Simulation summary

Crystal	Symmetry	System	Functional	Remark	Hole eff. mass (directional harmonic avg.) [mₑ]
matlockite (PbFCl)	P4/nmm	at 4 GPa	DFT (r2SCAN)	doubtful	0.894
AlN	-	-	PBE+D3(BJ)	-	0.619